{"compound": "a-SiO₀.₇₈₁N₀.₈₁₃", "method": "r2SCAN", "remark": "a learned potential made the glass", "static k value": 6.29}
{"compound": "a-Sn₅Sb₁₂Te₃₈S₄₅", "method": "r2SCAN", "remark": "a learned potential made the glass", "static k value": 24.9}
{"compound": "a-(SiO₂)₀.₇₀₁(B₂O₃)₀.₂₉₉", "method": "r2SCAN", "remark": "a learned potential made the glass", "static k value": 3.60}
{"compound": "amorphous Si61K30Na9 oxide", "method": "r2SCAN", "remark": "a learned potential made the glass", "static k value": 5.72}
{"compound": "a-Ge₄₀Te₅Se₅₅", "method": "r2SCAN", "remark": "a learned potential made the glass", "static k value": 13.8}
{"compound": "a-(La₂O₃)₀.₃₀₂(Ta₂O₅)₀.₂₄₈(TiO₂)₀.₂₇₉(HfO₂)₀.₁₇₁", "method": "r2SCAN", "remark": "a learned potential made the glass", "static k value": 22.0}
{"compound": "a-(SiO₂)₀.₆₆₇(CaO)₀.₂₉₂(P₂O₅)₀.₀₄₂", "method": "r2SCAN", "remark": "a learned potential made the glass", "static k value": 6.43}
{"compound": "a-Si₀.₅₃Al₀.₁₉Y₀.₁₈Zr₀.₁O₁.₃₆₅N₀.₃", "method": "r2SCAN", "remark": "a learned potential made the glass", "static k value": 8.93}